V3Ge (P4/mmm, no. 123) by DFT (r2SCAN) -> resistivity–mean free path product along the worst axis 12.6 ×10⁻¹⁶ Ω m²
SrPd12B6 (R-3m, no. 166) by DFT (r2SCAN) -> resistivity–mean free path product along the worst axis 18.8 ×10⁻¹⁶ Ω m²
Hf5Ga2Sb (I4/mcm, no. 140) by DFT (r2SCAN) -> resistivity–mean free path product along the worst axis 23.8 ×10⁻¹⁶ Ω m²
Zr2Nb3Ru (P6_3/mmc, no. 194) by DFT (r2SCAN) -> resistivity–mean free path product along the worst axis 22.4 ×10⁻¹⁶ Ω m²
CaPd6Sb (P4/mmm, no. 123) by DFT (r2SCAN) -> resistivity–mean free path product along the worst axis 21.5 ×10⁻¹⁶ Ω m²
BaRh5Sb3 (Cmcm, no. 63) by DFT (r2SCAN) -> resistivity–mean free path product along the worst axis 53.0 ×10⁻¹⁶ Ω m²
Hf2TiNi2Pd2As4 (Pm) by DFT (r2SCAN) -> resistivity–mean free path product along the worst axis 253 ×10⁻¹⁶ Ω m²
CaFe2B6 (Immm) by DFT (r2SCAN) -> resistivity–mean free path product along the worst axis 44.5 ×10⁻¹⁶ Ω m²
Nb2Ni2GeSi (Pmc21) by DFT (r2SCAN) -> resistivity–mean free path product along the worst axis 31.3 ×10⁻¹⁶ Ω m²
LaNbSi (I4/mmm, no. 139) by DFT (r2SCAN) -> resistivity–mean free path product along the worst axis 60.3 ×10⁻¹⁶ Ω m²
TaV2Ga2 (C2/m, no. 12) by DFT (r2SCAN) -> resistivity–mean free path product along the worst axis 24.8 ×10⁻¹⁶ Ω m²
VFe3Pt4 (Pmma, no. 51) by DFT (r2SCAN) -> resistivity–mean free path product along the worst axis 17.4 ×10⁻¹⁶ Ω m², spin polarisation of the current 39 %